{"compound": "Sn4IrRhBa2", "space_group": "Amm2", "method": "r2SCAN", "formation enthalpy [eV/atom]": -0.65}
{"compound": "Ba2SbTeSe5", "space_group": "Cmc21", "method": "r2SCAN+rVV10", "formation enthalpy [eV/atom]": -1.15}